| Compound | Space group | Case | Theory | out-of-plane strain ε_⊥ for the (001) orientation [%] |
|---|---|---|---|---|
| Ta3Ru intermetallic | P4/mmm, tetragonal | -1.5% isotropic strain within the (001) plane | r²SCAN | 1.565 |
| W3Mo3Pt2 | P-4m2 | +1.2% biaxial strain in the (001) plane | r²SCAN | -1.533 |
| Ba2CoAuN (barium cobalt gold nitride) | P4/mmm, tetragonal | +1% isotropic strain within the (001) plane | r²SCAN | -0.215 |
| Pd7PbP2 (palladium lead phosphide) | I4/mmm, tetragonal | +1.2% isotropic strain within the (001) plane | r²SCAN | -1.080 |
| Fe6GaGe (iron gallium germanide) | P4/mmm, tetragonal | +3% isotropic strain within the (001) plane | GGA-PBEsol | -4.657 |
| Sn5Ge3O8 | P4mm | -2.4% biaxial strain in the (001) plane | rev-vdW-DF2 | 1.776 |
| La2InO2 (lanthanum indium oxide) | I4/mmm, tetragonal | -0.8% isotropic strain within the (001) plane | r²SCAN | 0.884 |
| Sr2CaRuO6 | I4/m | -2.4% biaxial strain in the (001) plane | r²SCAN | 1.720 |
| N-diniobium pentoxide | C2/m, monoclinic | +1% isotropic strain within the (001) plane | HSE | -0.469 |
| GdCoPb5 intermetallic | P4/mmm, tetragonal | -1% isotropic strain within the (001) plane | GGA-PBEsol | 0.994 |
| SbSe2 | C2/m | -2% biaxial strain in the (001) plane | HSE06+D3 | 3.020 |
| Hf3ZrO8 (hafnium zirconium oxide) | P-4m2, tetragonal | -2% isotropic strain within the (001) plane | r²SCAN | 0.981 |
| Zr5Cu3 intermetallic | P4/mmm, tetragonal | +1.5% isotropic strain within the (001) plane | r²SCAN | -1.841 |
| Li4UO5 (lithium uranium oxide) | I4/m, tetragonal | +2.25% isotropic strain within the (001) plane | r²SCAN | -1.142 |
| gamma-zirconium monohydride | - | +0.8% isotropic strain within the (001) plane | r²SCAN | -0.709 |
| TiNbCu4Al2 intermetallic | P4/mmm, tetragonal | +2% isotropic strain within the (001) plane | r²SCAN | -2.713 |
| Ba2CaRuSe6 (barium calcium ruthenium selenide) | I4/m, tetragonal | +2.4% isotropic strain within the (001) plane | r²SCAN | -1.516 |
| PtCoCu6 intermetallic | P4/mmm, tetragonal | +0.8% isotropic strain within the (001) plane | GGA-PBEsol | -1.255 |
| Ce2CuRuSi2 (cerium copper ruthenium silicide) | P-4m2, tetragonal | -1.5% isotropic strain within the (001) plane | GGA-PBEsol | 1.500 |
| CoNi2Ga intermetallic | P4/mmm, tetragonal | -2% isotropic strain within the (001) plane | r²SCAN | 2.474 |
| CuSn3O4 (copper tin oxide) | P4mm, tetragonal | -2% isotropic strain within the (001) plane | r2SCAN+rVV10 | 1.586 |
| ZrWCoSi2 (zirconium tungsten cobalt silicide) | I-4m2, tetragonal | -1.5% isotropic strain within the (001) plane | GGA-PBEsol | 1.512 |
| MgHfPtZn intermetallic | P42/mmc, tetragonal | +1.2% isotropic strain within the (001) plane | r²SCAN | -1.744 |
| MgCd2Hg2Se5 (magnesium cadmium mercury selenide) | I-4m2, tetragonal | +0.8% isotropic strain within the (001) plane | HSE | -1.128 |
| NbAlMo6 | P4/mmm | +4.5% biaxial strain in the (001) plane | r²SCAN | -4.256 |
| Nb5Te4 (niobium telluride) | I4/m, tetragonal | +0.5% isotropic strain within the (001) plane | r²SCAN | -0.466 |
| Nb8Au | I4/mmm | -1% biaxial strain in the (001) plane | r²SCAN | 1.103 |
| α-Ta3Ge | - | -1.5% isotropic strain within the (001) plane | r²SCAN | 1.358 |
| Co4PtAl5 intermetallic | P4/mmm, tetragonal | +0.8% isotropic strain within the (001) plane | r²SCAN | -0.823 |
| γ''-Ni3Nb | I4/mmm, tetragonal | +0.75% isotropic strain within the (001) plane | r²SCAN | -0.800 |
| Ti2NbCu6Al3 intermetallic | P4/mmm, tetragonal | -0.5% isotropic strain within the (001) plane | GGA-PBEsol | 0.643 |
| MnGaGe | P4/nmm | -2% biaxial strain in the (001) plane | GGA-PBEsol | 1.129 |